{"compound": "La3Bi2Te", "space_group": "P-3m1", "system": "neutral native Te interstitial, supercell size: 24 atoms", "method": "DFT (LDA)", "density of states N(E) averaged over approximately E_F ± 0.4 eV [states/eV per atom]": 0.411}